Simulation summary

Task: estimate the DFT (r2SCAN) result for NiCoZr4 (space group I422).
Answer: shear modulus μ 24 GPa and modulus of elasticity in tension 67 GPa

Q: What does DFT (r2SCAN) give for BiPd6Gd (space group Fm-3m)?
A: The shear modulus μ is 46 GPa and the modulus of elasticity in tension is 124 GPa.